DFT results

1. LiCl₂ (lithium chloride) (P1̄, #2), (100) face, 10.5-Å-thick slab: hybrid DFT (HSE06) computed smallest valence-to-conduction band gap at the same k-point 4.319 eV